rev-vdW-DF2 run on Rh–(cyclic CH2CH2CHCHCH2CHCHCH) fragment on the Rh(100) surface finished: nearest-neighbor distance from adsorbate Rh to surface Rh = 2.55 Å, minimum adsorbate–surface C–Rh distance = 2.11 Å, max. C-C bond length (adsorbate) = 1.54 Å, longest intra-adsorbate Rh-C bond length = 2.17 Å